First-principles data

## Re(0001) on MoN(10−11) (δ-MoN structure)
r2SCAN+rVV10 results
work of separation W_sep: 4.74 J/m²
W_ad (capped at 2γ_metal): 4.74 J/m²
angle of contact: 61.4 degrees
interface spacing: 2.00 Å

## MgO(100)/CdO(100) stack
r2SCAN+rVV10 results
work of separation W_sep: 0.731 J/m²
shortest nearest-neighbour distance across the interface: 2.30 Å
interfacial dipole: -0.0320 eV

## Fm-3m YB12(100) on Fd-3m C(110), fit 2
r2SCAN+rVV10 results
remark: this method failed a lab check: work of separation
work of separation W_sep: 4.77 J/m²

## Ti(0001)/Al₅C₃N(0001) stack
r2SCAN+rVV10 results
remark: this method failed a lab check: work of separation
work of separation W_sep: 2.40 J/m²

## Pbcn FeAl3Si2(001) on Fm-3m K2Te(110)
r2SCAN+rVV10 results
remark: this method failed a lab check: work of separation
work of separation W_sep: 0.851 J/m²

## CaF₂(110)/AgAlTe₂(101) stack
r2SCAN+rVV10 results
work of separation W_sep: 0.211 J/m²
shortest nearest-neighbour distance across the interface: 2.39 Å
interfacial dipole: -0.602 eV

## YH₂(111)/tetragonal ZrO₂(101) stack
r2SCAN+rVV10 results
remark: this method failed a lab check: work of separation
work of separation W_sep: 2.07 J/m²

## GaAs(111)B/La₂O₂S(0001) stack
r2SCAN+rVV10 results
work of separation W_sep: 0.965 J/m²
shortest nearest-neighbour distance across the interface: 1.82 Å
interfacial dipole: 0.993 eV

## hexagonal GaN(112̄0)/CdP₂(100) stack
r2SCAN+rVV10 results
work of separation W_sep: 0.982 J/m²
shortest nearest-neighbour distance across the interface: 2.35 Å
interfacial dipole: 0.501 eV

## Nb₂AlC(0001)/GaF₃(011̄2) stack
r2SCAN+rVV10 results
remark: this method failed a lab check: work of separation
work of separation W_sep: 2.11 J/m²

## cubic CuI(110)/Ca₂SnO₄(010) stack
r2SCAN+rVV10 results
work of separation W_sep: 1.10 J/m²
shortest nearest-neighbour distance across the interface: 1.88 Å
interfacial dipole: 1.78 eV

## NiTe₂(0001)/MgI₂(0001) stack
r2SCAN+rVV10 results
remark: this method failed a lab check: work of separation
work of separation W_sep: 0.216 J/m²

## P-3m1 NiTe2(0001) on P42/mnm MgSb2O6(001)
r2SCAN+rVV10 results
remark: this method failed a lab check: work of separation
work of separation W_sep: 0.737 J/m²

## SnO(001)/SiGe(110) stack
r2SCAN+rVV10 results
work of separation W_sep: 0.769 J/m²
shortest nearest-neighbour distance across the interface: 2.61 Å
interfacial dipole: -0.931 eV

## IrO₂(110)/CaO₂(001) stack
r2SCAN+rVV10 results
remark: this method failed a lab check: work of separation
work of separation W_sep: 0.771 J/m²

## In(110)/AgCd₂GaS₄(100) stack
r2SCAN+rVV10 results
remark: this method failed a lab check: work of separation
work of separation W_sep: 0.805 J/m²